{"compound": "Pm-3m RbMnF3(110) on F-43m AlAs(110)", "method": "r2SCAN+rVV10", "work of separation [J/m²]": 1.24, "shortest distance across [Å]": 1.82, "interface dipole [eV]": -1.27}
{"compound": "P-6m2 WN(10-12) on F-43m ZnSe(100)", "method": "r2SCAN+rVV10 with HSE06 band edges", "remark": "this method failed a lab check: a barrier's change between two metals on one substrate", "electron barrier [eV]": 1.35, "hole barrier [eV]": 0.990}
{"compound": "cubic Mg2Si (110)/matlockite-type BaHCl (001) heterostructure", "method": "r2SCAN+rVV10 with HSE06 band edges", "valence offset (film less substrate) [eV]": 3.43, "conduction offset (film less substrate) [eV]": -0.470}
{"compound": "cubic LaRh2 (110)/body-centered cubic W (110) interface", "method": "r2SCAN+rVV10", "work of separation [J/m²]": 4.58, "shortest distance across [Å]": 2.43, "contact potential [eV]": -1.10}
{"compound": "Ge8Te7Se", "space_group": "R3m, No. 160", "method": "r2SCAN+rVV10", "volume [Å³ per atom]": 27}
{"compound": "cubic ZnTe (110)/cubic GaSb (110) heterostructure", "observed": "the interface of GaSb with ZnTe: valence band offset = 0.34 eV (in size, crystalline ZnTe on GaSb(110), photoemission), conduction band offset = 1.25 eV (in size, crystalline ZnTe on GaSb(110), photoemission)", "method": "r2SCAN+rVV10 with HSE06 band edges", "valence offset (film less substrate) [eV]": -0.773, "conduction offset (film less substrate) [eV]": 0.647}
{"compound": "P-62m Yb3Si5(10-10) on Fd-3m LaMg2(100)", "method": "r2SCAN+rVV10", "work of separation [J/m²]": 2.01, "shortest distance across [Å]": 2.70, "contact potential [eV]": 1.24}
{"compound": "Pm-3m Sc3InN(100) on Ibam Ba2ZnAs2(110), fit 2", "method": "r2SCAN+rVV10 with HSE06 band edges", "remark": "this method failed a lab check: a barrier's change between two metals on one substrate", "electron barrier [eV]": 0.0432, "hole barrier [eV]": 1.07}
{"compound": "hexagonal Nb4AlC3 (0001)/hexagonal HfB2 (0001) interface", "method": "r2SCAN+rVV10", "work of separation [J/m²]": 7.34, "shortest distance across [Å]": 2.49, "contact potential [eV]": -1.64}
{"compound": "rhombohedral CaPtF6 (01-12)/hexagonal MoSe2 (0001) heterostructure", "method": "r2SCAN+rVV10 with HSE06 band edges", "valence offset (film less substrate) [eV]": -3.30, "conduction offset (film less substrate) [eV]": -0.0538}
{"compound": "trigonal BaSb2O6 (10-11)/cubic Cu3VS4 (110) heterostructure", "method": "r2SCAN+rVV10 with HSE06 band edges", "valence offset (film less substrate) [eV]": -3.98, "conduction offset (film less substrate) [eV]": -1.12}
{"compound": "cubic CdSe (110)/anosovite-type Ta3N5 (001) interface", "method": "r2SCAN+rVV10", "work of separation [J/m²]": 0.800, "shortest distance across [Å]": 2.27, "interface dipole [eV]": 0.723}
{"compound": "orthorhombic CaSnO3 (100)/rhombohedral LaAlO3 (10-14) interface", "method": "r2SCAN+rVV10", "work of separation [J/m²]": 3.43, "shortest distance across [Å]": 1.93, "interface dipole [eV]": 0.156}
{"compound": "fcc Cu (111)/hexagonal YGa2 (0001) interface", "method": "r2SCAN+rVV10", "work of separation [J/m²]": 3.03, "shortest distance across [Å]": 2.67, "contact potential [eV]": 1.38}
{"compound": "delafossite PtCoO2 (0001)/trigonal SiO2 (01-11) interface", "method": "r2SCAN+rVV10", "remark": "this method failed a lab check: work of separation", "work of separation [J/m²]": 2.32}
{"compound": "GaY/ZrO2 stack", "method": "r2SCAN with HSE06 band edges", "remark": "a learned potential made the glass; doubtful", "hole barrier [eV]": 4.29}